Computed values

VIr7 [Fm-3m, no. 225] by DFT-HSE06 → enthalpy of formation -0.26 eV per atom
CaNi2Si2N [I4/mmm, no. 139] by DFT-r2SCAN → enthalpy of formation -0.84 eV per atom
GeTe2 [Pbcn] by DFT-r2SCAN → enthalpy of formation 0.10 eV per atom
BaCuAs [P63/mmc, no. 194] by DFT-PBEsol → enthalpy of formation -0.78 eV per atom